Calculated properties

ScInS2 (space group P63/mmc), Te substituting for S, 1 in 16 by optB86b-vdW (remark: doubtful: the cells may differ in a second way, such as a distortion that only some of them made, so their differences needn't come from the stated change) → computed widest band gap in the vicinity of the Fermi level 0.771 eV, computed HOMO-LUMO gap 0.771 eV
Ir2AuZn3 (space group P4/mmm), (110) surface, 8.7 Å film by r2SCAN → density of states within about 0.2 eV of the Fermi energy 0.433 states/eV per atom
monoclinic Ca6SeTe5 (space group C2/m) by HSE06 → computed widest band gap in the vicinity of the Fermi level 2.457 eV, computed HOMO-LUMO gap 2.457 eV
orthorhombic Mg4STe3 (space group Pmn21), Au incorporated on the Mg sublattice (AuMg) (site 3 of 3), 1 in 16 by r2SCAN → total magnetic moment per cell 1 μ_B, maximum spin magnetic moment on a single atom 0.234 μ_B